DFT results

| Compound | Case | Theory | Remark | Result |
|---|---|---|---|---|
| molybdenum substituted for silicon at the coherent interface between C54-phase TiSi2(001) and oxygen-terminated alpha-quartz SiO2(0001) | one solute atom per 0.59 nm², matched at 1:1 surface cells, rotated by 0.1°, SiO2 strained by -2.9% and -3.4%, with a the shortest axis and c the longest | r2SCAN meta-GGA | not checked against measurements; an idealized interface, with no sites tried inside the SiO2; may not be fully relaxed | min E_seg vs. substitutional solute in bulk TiSi2 (E_seg < 0: segregation favored) -1.42 eV |
| As substituting for Si at the metastable form of the coincidence interface of C54 TiSi2(001) with N-terminated wurtzite AlN(000-1) | substituting for Si 3.2 Å from the interface plane, one solute atom per 0.79 nm², matched at 4:9 surface cells, rotated by 0.1°, AlN strained by 2.5% and 1.9%, with a the shortest axis and c the longest | r2SCAN meta-GGA | not checked against measurements; an idealized interface, with no sites tried inside the AlN; the clean interface may be only metastable | ΔE_seg from a substitutional site in bulk TiSi2 (negative = attractive) -0.18 eV |